{"formula": "free-standing Hf0.5Zr0.5O2 slab (parent phase: tetragonal P42/nmc, orientation: (110), cation layers: 6)", "case": "indexed on a 3.6 × 3.6 × 5.2 Å cell, Hf and Zr in alternate planes, 1×2 cell, bare, held to its symmetry", "xc": "r2SCAN+rVV10", "remark": "not checked against measurements; keeps its phase only while its symmetry is held", "mean bond distance from surface O to its 2 nearest-neighbor cations [Å]": 1.98, "average net atomic charge (Bader) of surface oxygen with 2 cation neighbors [e]": -1.23, "mean bond distance from surface O to its 4 nearest-neighbor cations [Å]": 2.26, "average net atomic charge (Bader) of surface oxygen with 4 cation neighbors [e]": -1.38}
{"formula": "pristine (110) surface of NiAl", "case": "HfCl4 adsorbed, 0.92 nm² cell", "xc": "transition-state theory on rev-vdW-DF2//r2SCAN+rVV10", "remark": "not checked against measurements", "Arrhenius Ea for molecular desorption at 250 °C [eV]": 1.27, "log10 k_des (k_des in s⁻¹) for desorption of the intact molecule at 150 °C": 1.6, "log10 k_des (k_des in s⁻¹) for desorption of the intact molecule at 250 °C": 4.5, "log10 k_des (k_des in s⁻¹) for desorption of the intact molecule at 350 °C": 6.5, "log10 k_des (k_des in s⁻¹) for desorption of the intact molecule at 450 °C": 7.9}
{"formula": "an O vacancy in amorphous In-Ga-Zn oxide (In:Ga:Zn = 1:4:1)", "case": "174-atom sample no. 8", "xc": "DFT (r2SCAN)", "remark": "a learned potential made the glass; not checked against measurements", "average relative energy across all O sites, each only locally relaxed, with the most stable configuration found as zero, charge +2 [eV]": 1.61, "σE over all O sites (q = +2, each only locally relaxed) [eV]": 0.83}
{"formula": "fluorinated m-HfO2(-111) with 18.3 F/nm²", "case": "ligand transfer F* + SiCl3(CH3) → Cl* + SiFCl2(CH3), which hands Cl to a top Hf atom (originally bonded to 5 F and 3 O), 1.31 nm² cell", "xc": "transition-state theory on r2SCAN+rVV10", "remark": "this method missed its lab check on barriers; the products lie above the transition state; the starting site has a lower form; the surface is metastable, as it has a lower form", "log10 of the rate per vacant site in s⁻¹ for barrier crossing from the gas phase, 1 Torr and 150 °C": -7.6, "log10 of the rate per vacant site in s⁻¹ for barrier crossing from the gas phase, 1 Torr and 250 °C": -6.1, "log10 of the rate per vacant site in s⁻¹ for barrier crossing from the gas phase, 1 Torr and 350 °C": -5.1, "log10(k/s⁻¹) from the adsorbed state at 150 °C": -1.3, "log10(k/s⁻¹) from the adsorbed state at 250 °C": 1.0, "log10(k/s⁻¹) from the adsorbed state at 350 °C": 2.6}